At the PBE level, Cd5ZnS6 [C2/m] shows a calculated lowest direct bandgap of 0.698 eV.

According to LDA, Zn4PbSeTe4 [No. 160] has a calculated lowest direct bandgap of 0.570 eV.

At the PBE level, a sheet of GeSb2Se2Te2 (+1.2% biaxial strain in its plane) shows a calculated lowest direct bandgap of 0.399 eV.

At the HSE06@PBE level, GaAlBAs3 [P3m1] (-0.8% biaxial strain in the (0001) plane) shows a calculated lowest direct bandgap of 0.908 eV.

At the HSE06@PBE level, ordered Ge0.5Si0.5O2 [No. 113] (+2% biaxial (001) strain at constant perpendicular cell length) shows a calculated lowest direct bandgap of 4.514 eV.

According to HSE06@PBE, ZnBeSe2 [No. 156] (sheared by +1.5% between the [1-100] and [0001] axes) has a calculated lowest direct bandgap of 3.342 eV.

According to RPBE, ZrHfO4 [I-4m2] (on the lattice of ZrTiO4) has a calculated lowest direct bandgap of 4.543 eV.

According to HSE06@PBE, Zn5MgO6 [No. 157] (-0.75% biaxial strain parallel to (0001)) has a calculated lowest direct bandgap of 2.859 eV.

According to AM05, In5PAs4 [Cm] (-4.5% biaxial strain in the (001) plane, other dimensions held) has a calculated lowest direct bandgap of 0.236 eV.

According to r²SCAN, ZrO2 [No. 137] has a calculated lowest direct bandgap of 4.696 eV. When ZrO2 (tetragonal, P42/nmc) is measured, the smallest direct gap is 5.87 eV (film, nanostructure, 5 nm layers in Al2O3 nanolaminate, Al2O3 absorption subtracted, optical transmission and reflection).

According to GW (G0W0 from PBE), CrO3 [No. 40] has a calculated lowest direct bandgap of 3.868 eV. Experimentally, it has an optical gap of 2.0 eV (crystalline).

According to PBE, AlIn5P6 [No. 6] (-2% biaxial strain parallel to (001)) has a calculated lowest direct bandgap of 0.818 eV.

At the GW (G0W0 from PBE) level, AlB5N6 [No. 189] (under uniaxial strain of +3% in the [1-100] direction) shows a calculated lowest direct bandgap of 5.288 eV.

At the HSEsol level, Hf2ZrSiO8 [Cmmm] (on the lattice of Hf2ZrTiO8) shows a calculated lowest direct bandgap of 4.034 eV.

At the HSE06@PBE level, MoW3S4Se4 [No. 25] (+2% biaxial (010) strain at constant perpendicular cell length) shows a calculated lowest direct bandgap of 1.267 eV.

According to PBEsol0, wurtzite HgTe (using the CdTe cell parameters) (remark: doubtful: the k-mesh, or the interpolation on it, may be too coarse) has a calculated lowest direct bandgap of 0.597 eV. In the lab, unstrained HgTe (zincblende, F-43m) shows a band gap of 0.0 eV (298 K, zero-gap, direct).

At the HSE06@PBE level, CdZnGa4O8 [F-43m] (+2.4% uniaxial strain along [110], other dimensions held) shows a calculated lowest direct bandgap of 3.376 eV.

At the r²SCAN level, 9R-ZnS shows a calculated lowest direct bandgap of 2.781 eV. In experiments on ZnS (zincblende, F-43m), the band gap is 3.66 eV (300 K, direct).

According to LDA, AlGaInP3 [No. 156] has a calculated lowest direct bandgap of 0.936 eV.

At the PBEsol level, AlGaIn2O6 [No. 8] (-3.6% biaxial (100) strain at constant perpendicular cell length) shows a calculated lowest direct bandgap of 2.081 eV.

According to HSE06@PBE, NaNbN2 [R-3m] has a calculated lowest direct bandgap of 2.607 eV.

At the HSE06@PBE level, ZnPbSSe [No. 156] (under 2 GPa) shows a calculated lowest direct bandgap of 1.568 eV.

At the TASK level, ScVAs2Br2 [Pm] (+1.5% uniaxial strain along [010], other dimensions held) shows a calculated lowest direct bandgap of 1.057 eV.

According to HSE06@PBE, GeSi3O8 [P3] (at 3 GPa) has a calculated lowest direct bandgap of 6.928 eV.